{"formula": "transition state of the gas-phase ligand exchange SiH3N(CH3)2 + Zn(C2H5)2 → SiH2(CH2CH3)(N(CH3)2) + ZnH(C2H5)", "case": "on the S = 0 spin surface", "xc": "ωB97X-D3(BJ)", "Si-H distance (breaking bond) [Å]": 1.58, "Si-H Mayer bond order (breaking bond)": 0.70, "Zn-C distance (breaking bond) [Å]": 2.21, "Zn-C Mayer bond order (breaking bond)": 0.42, "Si-C distance (forming bond) [Å]": 2.20, "Si-C Mayer bond order (forming bond)": 0.61}
{"formula": "second intermediate in the aqueous cleavage of the Si-H bond of Si(OH)3-H by OH⁻", "case": "3 further explicit waters, etchant at 1 mol/L, associative path; at this point: with the bond broken and a new group on the center", "xc": "B3LYP-D4/C-PCM", "Si-H distance (bond to the leaving group) [Å]": 4.230}
{"formula": "gaseous SiH(OMe)2⁺", "case": "singlet, cation of: hydridodimethoxosilicon", "xc": "ωB97X-D3(BJ)", "Si-H distance (center to ligand) [Å]": 1.454, "Si-O distance (center to ligand) [Å]": 1.554, "H-Si-O angle [degrees]": 116, "O-Si-O angle [degrees]": 128}
{"formula": "reactant complex (RC) for the insertion reaction SiH3N(CH3)2 + SiH2 → CH3N(CH3)SiH2SiH3 in the gas phase", "case": "calculated as a singlet", "xc": "ωB97X-D3(BJ)", "Si-H distance (bond that the reaction breaks) [Å]": 1.47, "Si-H Mayer bond order (bond that the reaction breaks)": 0.96, "Si-Si distance (bond that the reaction forms) [Å]": 3.08, "Si-Si Mayer bond order (bond that the reaction forms)": 0.08, "Si-H distance (bond that the reaction forms) [Å]": 3.32, "Si-H Mayer bond order (bond that the reaction forms)": 0.00}